Computed values

When interstitial N in MnP-type NiSi [Pnma] (in the lowest form on its migration path) is calculated with PBEsol (remark: a rival form or path lies close; not checked against measurements), the defect relaxation volume is 8.1 Å^3.
When N on C's site next to interstitial F in 4H-SiC [P63mc] (in its lowest form at each charge) is calculated with r²SCAN (remark: not checked against measurements), the defect relaxation volume for q = 0 is 6.1 Å^3, the strain derivative of the formation energy in charge state 0 under tensile biaxial strain in the (001) plane is -163 meV/%, the lowest slope of formation energy vs. tensile strain among defect orientations, uniaxial stress along [100], charge 0 is -70 meV/% and the strain derivative of the defect formation energy for uniaxial stress along [100] (tensile strain positive), charge state 0, maximum over defect orientations is -63 meV/%.
When a hydrogen interstitial defect (H_{i}) in ZnTe (at the energy minimum of the migration path) is calculated with PBEsol (remark: a rival form or path lies close; not checked against measurements), the relaxation volume at charge -1, Fermi level at the top of the valence band is 1.4 Å^3 and the relaxation volume for q = -1, E_F at the CBM is -13.7 Å^3.
We ran HSE06 on B on Ga's site next to interstitial H in zinc-blende GaAs [F-43m] (in its lowest form at each charge) and found that its defect relaxation volume for q = 0 is -7.0 Å^3, its strain derivative of the formation energy in charge state 0 under tensile biaxial strain in the (001) plane is 36 meV/%, its lowest slope of formation energy vs. tensile strain among defect orientations, uniaxial stress along [110], charge 0 is -23 meV/% and its strain derivative of the defect formation energy for uniaxial stress along [110] (tensile strain positive), charge state 0, maximum over defect orientations is 58 meV/%.
We ran r²SCAN on silicon incorporated on the aluminum sublattice (Si_{Al}) in CuAl [C2/m] (4i Wyckoff site of Al, closest atom Cu at a distance of 2.50 Å, unit cell with β = 125°) and found that its Ω_rel (supercell size: 240 sites) is -1.9 Å^3, its separation between the defect atom and its nearest Cu neighbour is 2.46 Å and its Bader charge on the Si point-defect atom is -0.09 e.
We ran DD-r2SCAN on N on O's site in bixbyite In2O3 [Ia-3] (in its lowest form at each charge) (remark: not checked against measurements) and found that its relaxation volume at charge +2, Fermi level at the top of the valence band is 6.5 Å^3 and its relaxation volume for q = +2, E_F at the CBM is 17.9 Å^3.
We ran r²SCAN on a germanium interstitial defect (Ge_{i}) in CuAu-I ordered InGaAs2 (chemically ordered alloy, most stable configuration on the diffusion path) (remark: a rival form or path lies close; not checked against measurements) and found that its relaxation volume at charge +2, Fermi level at the top of the valence band is 30.5 Å^3 and its relaxation volume for q = +2, E_F at the CBM is 61.3 Å^3.
When a molybdenum–vacancy defect pair (Mo_{Cu}–V_{Cu}) in Cu (at the energy minimum of the migration path) is calculated with RPBE (remark: a rival form or path lies close; the same calculation in PBEsol missed its lab check), the defect relaxation volume is 0.9 Å^3.
When a tin interstitial defect (Sn_{i}) in polar orthorhombic HfO2 [Pca2_1] (at the energy minimum of the migration path) is calculated with PBEsol (remark: depends on the cell's size; not checked against measurements), the relaxation volume at charge +4, Fermi level at the top of the valence band is 27.7 Å^3 and the relaxation volume for q = +4, E_F at the CBM is 35.0 Å^3.
When a native silicon interstitial (Si_{i}) in Mo5Si3 [I4/mcm] (Si-Si dumbbell on the Si site, approximately along ⟨001⟩) is calculated with r²SCAN, the Ω_rel (supercell size: 128 sites) is 16.3 Å^3 and the net atomic charge of interstitial Si from Bader analysis is 0.14 e.
We ran RPBE on vanadium incorporated on the tantalum sublattice in θ-TaN [P-6m2] (remark: not checked against measurements) and found that its defect relaxation volume is -3.8 Å^3, its dE_f/dε for biaxial strain in the (001) plane, tension positive is 101 meV/% and its dE_f/dε (uniaxial stress ∥ [100], tensile ε > 0) is 36 meV/%.
When gold incorporated on the titanium sublattice (Au_{Ti}) in TiN is calculated with RPBE (remark: not checked against measurements), the defect relaxation volume is 8.4 Å^3, the biaxial strain coefficient of the defect formation energy ((001) plane, tensile positive), lowest value over all orientations is -215 meV/%, the largest (most positive or least negative) strain derivative of the formation energy among defect orientations, (001) biaxial tension is -208 meV/%, the strain derivative of the defect formation energy for uniaxial stress along [100] (tensile strain positive), minimum over defect orientations is -90 meV/% and the highest slope of formation energy vs. tensile strain among defect orientations, uniaxial stress along [100] is -85 meV/%.